DFT results

compound & symmetry & theory & result \\
\hline
Tl$_2$Cu$_2$SnTe$_4$ & Ibam, orthorhombic & r2SCAN+rVV10 & theoretical density 7.26 g/cm3; decomposition energy (negative if stable) 54 meV/atom; cohesive energy (E$_{coh}$) 3.13 eV per atom; density of states at the Fermi level 0.23 per eV per atom \\
Zr$_3$Pd$_4$(02$\bar{2}$1) surface & R$\bar{3}$, rhombohedral & r2SCAN+rVV10 & γ$_{surf}$ 2.03 J m⁻² \\